{"compound": "clean Ru(0001) surface", "system": "surface Ru atom (bonded to 9 Ru, and to 2 C of the adsorbate; 0.1 Å above the adsorbate-free surface's top heavy atom; one of 2 alike) beside intact adsorbed ZrCp(NMe2)3, θ = 0.99 nm⁻²", "method": "r2SCAN ΔSCF on r2SCAN+rVV10 geometries", "remark": "its lab check passed, but had no case like this; partly dissociated, with a bond stretched by over 18%", "EB(Ru 3d5/2) (EF = 0, calibrated to one experimental line) [eV]": 279.70, "XPS chemical shift of Ru 3d5/2 from the substrate component [eV]": -0.30, "initial-state contribution to the Ru 3d5/2 core-level shift relative to the substrate peak [eV]": -0.35, "final-state component of the Ru 3d5/2 CLS (referenced to the substrate line) [eV]": 0.05}